Computed values

| crystal | case | functional | remark | mean static dielectric constant at fixed strain | lowest eigenvalue of the clamped static dielectric tensor | intermediate principal static dielectric constant (strain-clamped) | greatest principal value of the static relative permittivity tensor at zero strain change |
|---|---|---|---|---|---|---|---|
| tetragonal phase of ZrO2 (space group P42/nmc) with Al substituting 12.5% of cation sites, charge-compensating vacancies on 3.12% of O sites, and the dopants grouped together on neighbouring sites | stress-free, Zr28Al4O62 cell | DFT-LDA | the same calculation in r2SCAN+rVV10 missed its lab check; the tetragonal cell is distorted, and is tetragonal only on average | 31.5 | 21.4 | 30.6 | 42.4 |